Simulation summary

Q: What does DFT (r2SCAN) give for a Zn atom (bonded to 3 O and 1 H; to 4 O without the defect; 1.65 Å from the defect) at an O vacancy holding one H (charge -1; as H on metal; the missing O was bonded to 1 Ga and 2 Zn; nearest metals Zn at 1.6 Å, Ga at 1.7 Å, Zn at 2.1 Å, Zn at 2.8 Å and Zn at 3.7 Å) in low-density amorphous structure of InGaZnO₄ at 5.24 grams per cubic centimetre (remark: not checked against measurements; a learned potential made the glass; it may ionize in a larger cell; metals trap two of the electrons, and in HSE06 such forms are almost never as stable as charge +1; without the cell's charged background, about 0.2 eV higher per unit of positive charge; with the core hole its sign may differ)?
A: The initial-state Zn 1s binding-energy shift (relative to its element's mean in the defect-free film) is 0.07 eV and the initial-state Zn 1s binding-energy shift (relative to the same atom without the defect) is -0.19 eV.